Simulation summary

Q: What does MACE-MPA-0 (machine-learned potential) give for In5PAs2Sb2 [Cm] (remark: without LO-TO splitting)?
A: The maximum zone-center phonon frequency (no LO-TO splitting) is 293 cm-1.

Task: estimate the DFT-PBE result for orthorhombic ZrSnO₄ [Cmmm] (lattice parameters set to GeSnO₄ values).
Answer: mean NN distance 1.994 Å and average distance from the Zr site to its 6 nearest neighbors 2.016 Å